Simulation summary

| compound | case | theory | remark | log10 of the uptake rate ratio of Mo(110) to SiO$_{2}$ at 150 °C |
|---|---|---|---|---|
| pristine Mo(110) compared to a-SiO$_{2}$ with a surface OH density of 4.1 per nm² | initial uptake of HfCl4 after the inhibitor ethanol (100 Pa; a layer with a one-molecule gap in each cell wherever it stays), precursor pressure at the surface 10 Pa | transition-state theory on r²SCAN+rVV10 (no better than guessing on published processes) | this method missed its lab check on sticking probabilities; first steps on ideal surfaces, not a film's selectivity; one patch of a glass that a learned potential made; the slab has a lower form; this approach missed its lab check on selectivity; uptake on Mo(110) is rough | -7.2 |